CaDyScSe$_{4}$ (space group P2/m)
functional: r2SCAN
ρ: 4.90 g/cm³
energy above the lowest-energy combination of other phases: 5 meV atom⁻¹

SrCaFeTaO$_{6}$ (space group P2$_{1}$)
functional: r2SCAN
shear modulus: 88 GPa
modulus of elasticity: 226 GPa

KLi$_{2}$BO$_{3}$(011) surface (space group Pnma)
functional: r²SCAN+rVV10
surface energy: 0.60 J/m²

AgCu$_{2}$SbS$_{4}$(110) surface (space group I$\bar{4}$2m)
functional: r²SCAN+rVV10
surface energy: 0.50 J/m²